| Formula | Space group | System | Functional | Result | lab value |
|---|---|---|---|---|---|
| Ge2STe | R3m | - | HSE06@PBE | theoretical minimum direct band gap 0.511 eV | - |
| C5FeSe5 | C2/c | +1% biaxial strain in the (100) plane | r2SCAN+rVV10 | theoretical minimum direct band gap 1.848 eV | - |
| C2H8N4O3 | P21/c | at 1 GPa | DSH | theoretical minimum direct band gap 9.409 eV | - |
| La2OSeF2 | R-3m | at 12 GPa | AM05 | theoretical minimum direct band gap 3.229 eV | - |
| GaBP2 | P3m1 | +0.8% biaxial strain in the (11-20) plane | evGW0@r2SCAN | theoretical minimum direct band gap 1.411 eV | - |
| In6AsP5 | P31m | +3% shear strain between [11-20] and [1-100] | r2SCANh | theoretical minimum direct band gap 1.364 eV | - |
| α-CF4 | C2/c | at 0.5 GPa | HSE06+D3 | theoretical minimum direct band gap 12.03 eV | - |
| PbH3Br | Cmc2_1 | at 7.5 GPa | DD-r2SCANH | theoretical minimum direct band gap 4.378 eV | - |
| ZnPbTe2 | R3m | -1% biaxial strain in the (0001) plane | GW (G0W0 from r2SCAN) | theoretical minimum direct band gap 1.495 eV | - |
| TiAg2Rb2Se4 | C222 | - | PBE0 | theoretical minimum direct band gap 3.264 eV; median optical transition energy 6.966 eV | - |
| Bi2Si2O7 | C2/m | +0.5% biaxial strain in the (001) plane | evGW0@r2SCAN | theoretical minimum direct band gap 4.013 eV | - |
| LiCs2NF6 | Fm-3m | - | DFT-HSE06 | theoretical minimum direct band gap 4.294 eV | - |
| C28H20N2O2S2 | P2_1/c | - | HSE06+D3(BJ) | theoretical minimum direct band gap 1.959 eV | - |
| BaLi2SiO4 | I-42m | +2% biaxial strain in the (100) plane, other dimensions held | GW (G0W0 from HSE06) | theoretical minimum direct band gap 7.387 eV; median optical transition energy 13.67 eV | - |
| LiAuH2S2 | Pm | at 3 GPa | DFT-HSE06 | theoretical minimum direct band gap 1.721 eV | - |
| fluorite-type SrCl2 | Fm-3m | - | DD-RSH-CAM | theoretical minimum direct band gap 8.617 eV | band gap 7.5 eV |